DFT results

zinc-blende CdS in F-43m by DFT-HSE06 => computed energy band gap 2.13 eV; vs observed: band gap 2.53 eV (zincblende, 300 K, direct)
MoIrAl in Imma by MACE-MPA-0 (machine-learned potential) (remark: without LO-TO splitting) => top zone-centre optical mode 309 cm⁻¹
GaRh2V in Fm-3m, #225 by DFT-r2SCAN => ΔE_f -0.58 eV per atom
PtMg2Si2 in P4/mbm, #127 by DFT-HSE06 => computed energy band gap 0.00 eV
HfSeH2 in R-3m, #166 by PET-OMAD-S+D3(BJ) (machine-learned potential) => lowest optical phonon frequency at Γ (imaginary shown as negative) 54.95 cm⁻¹
Nb2PdSi2 in Immm, -0.75% uniaxial strain along [100] by DFT-PBEsol => lowest optical phonon frequency at Γ (imaginary shown as negative) 107.1 cm⁻¹
Co2TaP2 in P-3m1, #164 by DFT-PBEsol => elastic stiffness constant C33 355.0 GPa, elastic stiffness constant C44 121.2 GPa, isotropically averaged Drude plasma energy 4.257 eV, intraband plasma frequency ω_p (E ∥ ab) 3.986 eV, Drude ħω_p (c-axis component) 4.754 eV, ⟨ρλ⟩ (orientational average) 12.22 10⁻¹⁶ Ω m²
GeSi3 in Pmmn, #59, +3% biaxial strain in the (001) plane by DFT-PBEsol => mean atomic volume 21.3 Å^3/atom